First-principles data

compound; case; theory; remark; result
aqueous cleavage of the Si-O bond of Si(OSiH3)2(SiH3)-OSiH3 (a cluster model of silicon's native oxide) by water (helped by H3PO4); extra explicit H2O: 3, etchant: 1 mol/L, pathway: direct, no adduct; PBE0-D3(BJ)/SMD//B3LYP-D4; this method missed its lab check; "reactant-complex free energy at 25 °C, referenced to the free reactants 31.4 kJ/mol; ΔG(separated reactants → TS, 25 °C) for concerted Si–O bond formation and cleavage with 3 H transfers 95.9 kJ/mol; relative Gibbs energy of the post-reaction complex (25 °C, separated reactants as zero) 31.2 kJ/mol"
HF2⁻ attack on a ZrF3-OZr(OH)3 cluster representing ZrO2 with Zr–O bond rupture in aqueous medium; explicit solvation by 3 further H2O, 1 mol dm⁻³ etchant, mechanism in which the metal first coordinates the new ligand; ωB97M-V/SMD//B3LYP-D4; "this method missed its lab check; includes the metal's uptake of water; the metal may hold too few waters; forms with a further bridge, which can be much lower, were left out"; "reactant-complex free energy at 25 °C, referenced to the free reactants -83.1 kJ/mol; ΔG at 25 °C from the separated reactants to the first transition state (Zr–F bond formation with hydrogen transfer) -65.4 kJ/mol; relative Gibbs energy of intermediate 1 (bond intact, new group other than H2O on the metal center, 25 °C, separated reactants = 0) -139.7 kJ/mol; ΔG(separated reactants → TS2) for Zr–F bond formation with transfer of H at 25 °C -94.7 kJ/mol; ΔG(separated reactants → Int2) at 25 °C, with the bond still intact and a new ligand other than water on the metal -170.9 kJ/mol; ΔG‡ of TS3 (step with 2 H transfers) with respect to the separated reactants at 25 °C -133.2 kJ/mol"
OH⁻-induced splitting of the Si–N bond of the water-solvated silicon nitride cluster Si(NH2)(OH)2-NH2; microsolvated by 3 extra waters, 1 mol/L etchant, associative route; DLPNO-CCSD(T)/CBS//B3LYP-D4 plus ωB97M-V/SMD solvation; this method missed its lab check; "reactant-complex free energy at 25 °C, referenced to the free reactants 1.1 kJ/mol; ΔG at 25 °C from the separated reactants to the first transition state (Si–O bond formation with hydrogen transfer) 51.6 kJ/mol; Gibbs energy change from the separated reactants to the first intermediate (adduct) at 25 °C 23.5 kJ/mol; free energy of the hydrogen-transfer transition state TS2 with respect to the isolated reactants at 25 °C 35.6 kJ/mol; G(INT2, adduct) − G(separated reactants) at 25 °C 11.3 kJ/mol; G_rel of the 3rd TS (H transfer, T = 25 °C, zero at separated reactants) 19.8 kJ/mol"
NH3-assisted oxidation by H2O2 in water of the Si-Ge bond in a Si(GeH3)(OH)2-GeH3 cluster representing SiGe; 1 mol dm⁻³ preassociated etchant, 3 further water molecules treated explicitly, oxidation in more than one elementary step; ωB97M-V/C-PCM//B3LYP-D4; this method missed its lab check; "reactant-complex free energy at 25 °C, referenced to the free reactants 16.5 kJ/mol; ΔG at 25 °C from the separated reactants to the first transition state (Si–O bond formation with hydrogen transfer) 42.8 kJ/mol; Gibbs free energy of the intermediate (adduct) relative to the separated reactants at 25 °C 25.5 kJ/mol; relative free energy ΔG of transition state 2 (H transfer accompanying Ge–O formation and rupture of Si–Ge and O–O) at 25 °C with the separated reactants taken as zero 39.8 kJ/mol; relative Gibbs energy of the post-reaction complex (25 °C, separated reactants as zero) -439.1 kJ/mol"
the aqueous cleavage of the Ge-H bond of GeH(GeH3)2-H (a cluster model of germanium) by HF; 1 further explicit water, etchant at 1 mol/L, direct path with no adduct; PBE0-D3(BJ)/SMD//B3LYP-D4; this method missed its lab check; "reactant-complex free energy at 25 °C, referenced to the free reactants 23.7 kJ/mol; free energy change at 25 °C from the separate reactants to the transition state for Ge-F bond making, Ge-H bond breaking and H transfer 168.4 kJ/mol; relative Gibbs energy of the post-reaction complex (25 °C, separated reactants as zero) 19.2 kJ/mol"
aqueous-phase oxidation of GeH2(OH)-SnH3 (a model cluster for GeSn) with H2O2 at the Ge-Sn bond; single-step oxidation in 1 M etchant, 3 extra water molecules treated explicitly; PBE0-D3(BJ)/SMD//B3LYP-D4; this method missed its lab check; "reactant-complex free energy at 25 °C, referenced to the free reactants 17.1 kJ/mol; Gibbs energy of the transition state relative to the separated reactants (Ge-O forms, Sn-O forms, Ge-Sn breaks, O-O breaks and 2 H transfers, 25 °C) 126.4 kJ/mol; relative Gibbs energy of the post-reaction complex (25 °C, separated reactants as zero) -334.3 kJ/mol"
reaction of H2O2 with Si(OSiH3)F2–OSiH3 (model compound for SiO2) in water that cleaves the Si–O linkage but not the reagent's O–O bond; microsolvated by 3 extra waters, 1 mol/L etchant, associative route; ωB97M-V/C-PCM//B3LYP-D4; this method missed its lab check; "reactant-complex free energy at 25 °C, referenced to the free reactants 30.3 kJ/mol; Gibbs free energy of the intermediate (adduct) relative to the separated reactants at 25 °C 65.6 kJ/mol; Gibbs energy of the Si–O cleavage/H-transfer transition state TS2 at 25 °C relative to the reactants at infinite separation 75.5 kJ/mol; relative Gibbs energy of the post-reaction complex (25 °C, separated reactants as zero) 62.5 kJ/mol"
the aqueous cleavage of the Si-N bond of SiH2(NH2)-NHSiH3 (a cluster model of hydrogen-rich nitride or polysilazane) by F⁻; 3 further explicit waters, etchant at 1 mol/L, associative path; PBE0-D3(BJ)/SMD//B3LYP-D4; this method missed its lab check; "reactant-complex free energy at 25 °C, referenced to the free reactants 19.8 kJ/mol; G(TS1) − G(separated reactants) for Si–F formation at 25 °C 47.7 kJ/mol; Gibbs energy change from the separated reactants to the first intermediate (adduct) at 25 °C 32.1 kJ/mol; free energy of the hydrogen-transfer transition state TS2 with respect to the isolated reactants at 25 °C 42.2 kJ/mol; G(INT2, adduct) − G(separated reactants) at 25 °C 27.8 kJ/mol; Gibbs free energy of TS3 (Si-O bond formation) relative to the separated reactants at 25 °C 71.6 kJ/mol"
aqueous cleavage of the Si-O bond of Si(CH3)-O at a corner of the cage Si4O6, whose other corners bear H (a cluster model of a low-k organosilicate) by OH⁻; microsolvated by 3 extra waters, 1 mol/L etchant, associative route; PBE0-D3(BJ)/SMD//B3LYP-D4; this method missed its lab check; "reactant-complex free energy at 25 °C, referenced to the free reactants 37.0 kJ/mol; G(TS1) − G(separated reactants) for Si–O formation at 25 °C 55.3 kJ/mol; Gibbs free energy of the intermediate (adduct) relative to the separated reactants at 25 °C 11.5 kJ/mol; Gibbs energy at 25 °C of the second transition state, where the silicon–oxygen bond breaks, referenced to infinitely separated reactants 14.1 kJ/mol; relative Gibbs energy of the post-reaction complex (25 °C, separated reactants as zero) -82.6 kJ/mol"
cleavage of the Si-N bond in Si(OH)3-NHSiH3 (Si3N4 cluster model) by aqueous HF in the presence of H3PO4; 3 extra explicit H2O, [preassociated etchant] = 1 M, associative mechanism; ωB97M-V/SMD//B3LYP-D4; this method missed its lab check; "reactant-complex free energy at 25 °C, referenced to the free reactants 26.7 kJ/mol; G(TS1) − G(separated reactants) for Si–F formation at 25 °C 42.1 kJ/mol; Gibbs free energy of the intermediate (adduct) relative to the separated reactants at 25 °C -5.1 kJ/mol; relative Gibbs energy of the post-reaction complex (25 °C, separated reactants as zero) -48.7 kJ/mol"
the aqueous cleavage of the Si-C bond of Si(OH)3-CH=CH2 (a cluster model of a low-k film, as made or after a plasma) by HF2⁻; 3 further explicit waters, etchant at 1 mol/L, associative path; ωB97M-V/SMD//B3LYP-D4; this method missed its lab check; "reactant-complex free energy at 25 °C, referenced to the free reactants 9.0 kJ/mol; G(TS1) − G(separated reactants) for Si–F formation at 25 °C 56.4 kJ/mol; Gibbs free energy of the intermediate (adduct) relative to the separated reactants at 25 °C 32.1 kJ/mol; ΔG of TS2 vs. separated reactants (Si–C cleavage + H transfer, 25 °C) 119.8 kJ/mol; relative Gibbs energy of the post-reaction complex (25 °C, separated reactants as zero) -91.4 kJ/mol"
Si-O bond cleavage in Si(OH)3-OH by HF2⁻ in aqueous solution; 1 further explicit water, etchant at 1 mol/L, associative path; DLPNO-CCSD(T)/CBS//B3LYP-D4 plus ωB97M-V/SMD solvation; "this method missed its lab check; with so few waters the separated reactants lie too high, so the etchant seems too reactive"; "reactant-complex free energy at 25 °C, referenced to the free reactants 7.3 kJ/mol; G(TS1) − G(separated reactants) for Si–F formation at 25 °C 36.7 kJ/mol; Gibbs free energy of the intermediate (adduct) relative to the separated reactants at 25 °C 21.1 kJ/mol; Gibbs energy of the Si–O cleavage/H-transfer transition state TS2 at 25 °C relative to the reactants at infinite separation 26.7 kJ/mol; relative Gibbs energy of the post-reaction complex (25 °C, separated reactants as zero) -4.4 kJ/mol"
the aqueous cleavage of the Si-O bond of Si(OH)-O at a corner of the prism Si6O9, on the edge between its two triangles, whose other corners bear H (a cluster model of SiO2) by H3PO4; 3 further explicit waters, etchant at 1 mol/L, associative path; ωB97M-V/C-PCM//B3LYP-D4; this method missed its lab check; "reactant-complex free energy at 25 °C, referenced to the free reactants 16.4 kJ/mol; G(TS1) − G(separated reactants) for Si–O formation at 25 °C 47.2 kJ/mol; Gibbs free energy of the intermediate (adduct) relative to the separated reactants at 25 °C 38.0 kJ/mol; ΔG(TS2, Si–O cleavage + 2 H transfers) vs. separated reactants at 25 °C 86.0 kJ/mol; relative Gibbs energy of the post-reaction complex (25 °C, separated reactants as zero) 30.4 kJ/mol"
wet-etch step in which aqueous HF2⁻ and NH4⁺ together break the Al-N bond of the AlN model Al(OH)2(H2O)-NHAl(OH)2(H2O); 3 additional explicit water molecules, 1 M preassociated etchant, incoming ligand binds to the metal first; PBE0-D3(BJ)/SMD//B3LYP-D4; "this method missed its lab check; includes the metal's uptake of water; the metal may hold too few waters; forms with a further bridge, which can be much lower, were left out"; "reactant-complex free energy at 25 °C, referenced to the free reactants -9.3 kJ/mol; ΔG at 25 °C from the separated reactants to the first transition state (Al–F bond formation with hydrogen transfer) 9.6 kJ/mol; relative Gibbs energy of intermediate 1 (bond intact, new group other than H2O on the metal center, 25 °C, separated reactants = 0) -38.4 kJ/mol; Gibbs free energy change ΔG on going from the separated reactants to the second TS (Al–F bond formation) at 25 °C -5.1 kJ/mol; ΔG(separated reactants → Int2) at 25 °C, with the bond still intact and a new ligand other than water on the metal -54.7 kJ/mol; ΔG(separated reactants → Al-N cleavage TS3) at 25 °C -14.9 kJ/mol"
Si–C bond-breaking reaction of Si(CH2SiH3)F2-CH2SiH3 (a cluster modeling SiC or SiCO) with OH⁻ in water; microsolvated by 3 extra waters, 1 mol/L etchant, associative route; ωB97M-V/C-PCM//B3LYP-D4; this method missed its lab check; "reactant-complex free energy at 25 °C, referenced to the free reactants 40.7 kJ/mol; ΔG at 25 °C from the separated reactants to the first transition state (Si–O bond formation with hydrogen transfer) 41.0 kJ/mol; Gibbs free energy of the intermediate (adduct) relative to the separated reactants at 25 °C -30.4 kJ/mol; ΔG of TS2 vs. separated reactants (Si–C cleavage + H transfer, 25 °C) 88.2 kJ/mol; relative Gibbs energy of the post-reaction complex (25 °C, separated reactants as zero) -107.7 kJ/mol"
water-induced Si–C bond rupture facilitated by aqueous NH3 in the organosilicate low-k model compound Si(OH)3-CH3; microsolvated by 3 extra waters, 1 mol/L etchant, associative route; DLPNO-CCSD(T)/CBS//B3LYP-D4 plus ωB97M-V/SMD solvation; this method missed its lab check; "reactant-complex free energy at 25 °C, referenced to the free reactants 18.1 kJ/mol; ΔG at 25 °C from the separated reactants to the first transition state (Si–O bond formation with hydrogen transfer) 75.7 kJ/mol; Gibbs free energy of the intermediate (adduct) relative to the separated reactants at 25 °C 72.8 kJ/mol; ΔG of TS2 vs. separated reactants (Si–C cleavage + H transfer, 25 °C) 171.0 kJ/mol; relative Gibbs energy of the post-reaction complex (25 °C, separated reactants as zero) -68.0 kJ/mol"